First-principles data

| compound | symmetry | system | functional | result |
|---|---|---|---|---|
| marcasite iron disulfide | Pnnm | biaxially strained by -1% in the (001) plane | r²SCAN | lowest optical-branch frequency at the BZ center (negative for an imaginary mode) 214.3 cm^-1 |
| BiPSTe₂ | R3m | - | MACE-MPA-0+D3(BJ) (machine-learned potential) | lowest optical-branch frequency at the BZ center (negative for an imaginary mode) -51.72 cm^-1 |
| LaLuV₂O₈ | I4̄m2 | - | PET-MAD-S 1.6 (machine-learned potential) | lowest optical-branch frequency at the BZ center (negative for an imaginary mode) 51.79 cm^-1 |
| CdHgS₂ | P3m1 | - | PET-MAD-S 1.6 (machine-learned potential) | lowest optical-branch frequency at the BZ center (negative for an imaginary mode) 29.23 cm^-1 |
| YInN₂ | P4/mmm | - | MACE-MPA-0 (machine-learned potential) | lowest optical-branch frequency at the BZ center (negative for an imaginary mode) 105.9 cm^-1 |
| titanium monosilicide | Cmmm | +1% [010] uniaxial strain | MACE-MPA-0 (machine-learned potential) | lowest optical-branch frequency at the BZ center (negative for an imaginary mode) 141.8 cm^-1 |
| K₃Cl₂I | P6̄m2 | pressure: 8 GPa | LDA | lowest optical-branch frequency at the BZ center (negative for an imaginary mode) 83.64 cm^-1; ⟨ε∞⟩ 3.176 |
| scandium aluminate | R3c | - | rigid-ion Morse (force field) | lowest optical-branch frequency at the BZ center (negative for an imaginary mode) 215.9 cm^-1 |